Q: What does GGA-PBEsol give for Ca2Er3Te6 (space group C2/m, No. 12)?
A: The room-temperature resistivity is 33.5 μΩ-cm.

Task: estimate the GGA-PBEsol result for LaRh6Si4 (space group P-6m2, No. 187).
Answer: room-temperature resistivity 21.7 μΩ-cm

Task: estimate the r²SCAN result for Ti5VC5 (space group C2/m).
Answer: room-temperature resistivity 32.8 μΩ-cm

Task: estimate the GGA-PBEsol result for Y5Se4S (space group R-3m, No. 166).
Answer: room-temperature resistivity 34.9 μΩ-cm

Experimentally, LaGe2 (phase not stated) has a resistivity of 87 μΩ cm (298 K).
Task: estimate the GGA-PBEsol result for α-ThSi2-type LaGe2.
Answer: room-temperature resistivity 36.2 μΩ-cm

Q: What does r²SCAN give for Sr2Ni3Ge5 (space group Ibam, No. 72)?
A: The room-temperature resistivity is 39.3 μΩ-cm.

Task: estimate the r²SCAN result for MgNiP (space group Pnma, No. 62).
Answer: room-temperature resistivity 31.5 μΩ-cm

Q: What does GGA-PBEsol give for NiPdSi2 (space group P2_1/m, No. 11)?
A: The room-temperature resistivity is 14.7 μΩ-cm.

Task: estimate the r²SCAN result for NiPt3Si4 (space group Pm, No. 6).
Answer: room-temperature resistivity 21.9 μΩ-cm

Q: What does GGA-PBEsol give for HfZr3N4 (space group R-3m, No. 166)?
A: The room-temperature resistivity is 12.3 μΩ-cm.

Q: What does r²SCAN give for V2GaC MAX phase?
A: The room-temperature resistivity is 21.8 μΩ-cm.

Task: estimate the GGA-PBEsol result for CaCu4P2 (space group P42/mnm).
Answer: room-temperature resistivity 17.2 μΩ-cm

Task: estimate the r²SCAN result for TaNbN (space group P4/nmm).
Answer: room-temperature resistivity 22.9 μΩ-cm

Task: estimate the r²SCAN result for V2C (space group P-3m1).
Answer: room-temperature resistivity 24.2 μΩ-cm

Q: What does r²SCAN give for In2S (space group P-3m1, No. 164)?
A: The room-temperature resistivity is 53.9 μΩ-cm.

Task: estimate the GGA-PBEsol result for NbCu2 (space group P6/mmm).
Answer: room-temperature resistivity 8.7 μΩ-cm

Task: estimate the GGA-PBEsol result for Zr6Tc5Au (space group P-3m1, No. 164).
Answer: room-temperature resistivity 19.9 μΩ-cm

Q: What does r²SCAN give for Er3InN (space group Pm-3m)?
A: The room-temperature resistivity is 23.7 μΩ-cm.

In experiments on Zr5Ge3 (P63/mcm), the resistivity is 166 μΩ cm.
Task: estimate the GGA-PBEsol result for Zr5Ge3 (space group P6_3/mcm, No. 193).
Answer: room-temperature resistivity 39.7 μΩ-cm

Task: estimate the r²SCAN result for Hf3Al4C6 (space group R-3m).
Answer: room-temperature resistivity 34.2 μΩ-cm

Q: What does r²SCAN give for Ta3B4 (space group Immm, No. 71)?
A: The room-temperature resistivity is 9.6 μΩ-cm.

Q: What does GGA-PBEsol give for La3ZnN (space group Pnma, No. 62)?
A: The room-temperature resistivity is 176.0 μΩ-cm.

Task: estimate the r²SCAN result for BaAuZn2Ge (space group I4mm).
Answer: room-temperature resistivity 23.3 μΩ-cm

Task: estimate the r²SCAN result for YCu4Zn (space group P-6m2, No. 187).
Answer: room-temperature resistivity 16.6 μΩ-cm

Q: What does GGA-PBEsol give for ZnTi3N2 (space group P6_3/mmc, No. 194)?
A: The room-temperature resistivity is 41.2 μΩ-cm.

Task: estimate the r²SCAN result for BaRhCd (space group C2/m).
Answer: room-temperature resistivity 52.6 μΩ-cm

Q: What does r²SCAN give for In3S4 (space group C2/m, No. 12)?
A: The room-temperature resistivity is 78.6 μΩ-cm.

Q: What does GGA-PBEsol give for HoCo2Ge2 (space group I4/mmm, No. 139)?
A: The room-temperature resistivity is 17.4 μΩ-cm.

Q: What does r²SCAN give for BiSc6Se5 (space group C2/m)?
A: The room-temperature resistivity is 76.2 μΩ-cm.

Task: estimate the r²SCAN result for Sc4Se3S (space group Cmmm, No. 65).
Answer: room-temperature resistivity 57.9 μΩ-cm

Task: estimate the r²SCAN result for Zr3ZnN (space group Cmcm, No. 63).
Answer: room-temperature resistivity 57.3 μΩ-cm

Q: What does GGA-PBEsol give for ZrNbTc (space group I4mm, No. 107)?
A: The room-temperature resistivity is 9.7 μΩ-cm.